Calculated properties

crystal	space group	case	method	result
orthorhombic Ru2VO6	#65	-	LDA	DOS near E_F (about ±0.4 eV) 0.561 states/eV per atom
rhombohedral BaCa3Rh6Cu2	#160	-1.2% uniaxial strain along [0001]	HSE12s	DOS near E_F (about ±0.4 eV) 0.580 states/eV per atom; energy difference ΔE with respect to the unstrained lattice 1.043 meV per atom; σ_uniaxial (tensile > 0) -1.559 GPa
Ni2Si	Pnma	+2% uniaxial strain along [010]	PBEsol	DOS near E_F (about ±0.4 eV) 0.428 states/eV per atom; energy difference ΔE with respect to the unstrained lattice 3.263 meV per atom; σ_uniaxial (tensile > 0) 4.943 GPa
trigonal TaSi2C3	#156	at 6 GPa	r2SCAN	DOS near E_F (about ±0.4 eV) 0.177 states/eV per atom
cubic PtNiAl2	#225	-	PBEsol	DOS near E_F (about ±0.4 eV) 0.413 states/eV per atom
trigonal WCrSi4C6	#156	+1.6% biaxial strain in the (0001) plane	MS0	DOS near E_F (about ±0.4 eV) 0.181 states/eV per atom; degree of spin polarisation around E_F 14.42 %; largest atomic spin magnetic moment 2.140 Bohr magnetons
Al3In3P2N3Sb	Pmm2	-	AM05	DOS near E_F (about ±0.4 eV) 0.249 states/eV per atom
monoclinic BeCu2PbTe4	#5	-	optPBE-vdW	DOS near E_F (about ±0.4 eV) 0.380 states/eV per atom
trigonal Ga3Al3N4P2	#156	-4.5% uniaxial strain along [11-20], other dimensions held	r2SCAN	DOS near E_F (about ±0.4 eV) 0.072 states/eV per atom; energy difference ΔE with respect to the unstrained lattice 23.43 meV per atom; σ_uniaxial (tensile > 0) -12.40 GPa
trigonal Li14MnCuO9	#143	+3% biaxial strain in the (0001) plane	PBEsol	DOS near E_F (about ±0.4 eV) 0.390 states/eV per atom; degree of spin polarisation around E_F 51.79 %; largest atomic spin magnetic moment 3.243 Bohr magnetons; energy difference ΔE with respect to the unstrained lattice 6.794 meV per atom; average of the two in-plane principal stresses (tension taken as positive) 4.072 GPa
hexagonal NbCo2	#194	-1.5% uniaxial strain along [0001], other dimensions held	r2SCAN	DOS near E_F (about ±0.4 eV) 1.307 states/eV per atom; degree of spin polarisation around E_F -11.92 %; largest atomic spin magnetic moment 1.486 Bohr magnetons
orthorhombic VAu2	#63	-3% uniaxial strain along [100]	BEEF-vdW	DOS near E_F (about ±0.4 eV) 0.866 states/eV per atom; largest atomic spin magnetic moment 1.922 Bohr magnetons
TaPt6Pb	Amm2	-	r2SCAN+SOC	DOS near E_F (about ±0.4 eV) 0.488 states/eV per atom
Fe3B	Pnma	+1% biaxial strain in the (010) plane	PBEsol	DOS near E_F (about ±0.4 eV) 1.000 states/eV per atom; degree of spin polarisation around E_F 6.25 %; largest atomic spin magnetic moment 2.106 Bohr magnetons; energy difference ΔE with respect to the unstrained lattice 2.215 meV per atom; average of the two in-plane principal stresses (tension taken as positive) 3.254 GPa
TaCoNiGa	P42/mmc	-	PBEsol	DOS near E_F (about ±0.4 eV) 0.694 states/eV per atom; degree of spin polarisation around E_F -9.01 %; largest atomic spin magnetic moment 0.739 Bohr magnetons; configurational energy (F-43m ordering taken as zero) -12.79 meV per atom
monoclinic LaPbHfAs3	#11	-	vdW-DF3-opt1	DOS near E_F (about ±0.4 eV) 0.374 states/eV per atom
trigonal Sn3SSe3Te2	#156	P3m1 order with 25% unlike pairs	PBEsol+D3(BJ)	DOS near E_F (about ±0.4 eV) 0.276 states/eV per atom
Hf3TiTa4Si4	Amm2	-3% uniaxial strain along [010]	rVV10	DOS near E_F (about ±0.4 eV) 0.491 states/eV per atom
tetragonal HfScIr2	#123	-	r2SCAN	DOS near E_F (about ±0.4 eV) 0.673 states/eV per atom; configurational energy (Fm-3m ordering taken as zero) 5.083 meV per atom
orthorhombic IrCo6Ti5	#65	-	PBEsol	DOS near E_F (about ±0.4 eV) 0.916 states/eV per atom
Au8Zn2Al	C2/m	-3% biaxial strain in the (100) plane	HSE06	DOS near E_F (about ±0.4 eV) 0.233 states/eV per atom
CV2	Pbcn	+1% uniaxial strain along [100]	r2SCAN	DOS near E_F (about ±0.4 eV) 0.596 states/eV per atom; energy difference ΔE with respect to the unstrained lattice 1.146 meV per atom; σ_uniaxial (tensile > 0) 3.423 GPa
orthorhombic Y8Te3Se	#38	-	HISS	DOS near E_F (about ±0.4 eV) 0.577 states/eV per atom
orthorhombic Lu2Pd5B4	#69	-	PBEsol	DOS near E_F (about ±0.4 eV) 0.502 states/eV per atom
triclinic C4N5S3	#2	at 1.5 GPa	r2SCAN+D3(BJ)	DOS near E_F (about ±0.4 eV) 0.166 states/eV per atom
orthorhombic Y10CdAg	#65	-	LDA	DOS near E_F (about ±0.4 eV) 1.499 states/eV per atom
monoclinic Zr2Nb2Cr6CoNi	#10	on the lattice of Ta2Nb2Cr6CoNi	HSE06	DOS near E_F (about ±0.4 eV) 0.784 states/eV per atom
trigonal In5Ga2SbN8	#156	-	TPSS	DOS near E_F (about ±0.4 eV) 0.124 states/eV per atom
rhombohedral Hg5Mg2Se7	#166	-	r2SCAN	DOS near E_F (about ±0.4 eV) 0.346 states/eV per atom
trigonal NbPt3S3Se5	#156	+2.25% uniaxial strain along [0001]	r2SCAN	DOS near E_F (about ±0.4 eV) 0.292 states/eV per atom
Sr4WSnO8	P4/mmm	+4.5% uniaxial strain along [100], other dimensions held	LDA	DOS near E_F (about ±0.4 eV) 0.242 states/eV per atom
orthorhombic Pd2Ni	#62	spins ferromagnetic	r2SCAN-L	DOS near E_F (about ±0.4 eV) 1.287 states/eV per atom; degree of spin polarisation around E_F -54.93 %; largest atomic spin magnetic moment 0.898 Bohr magnetons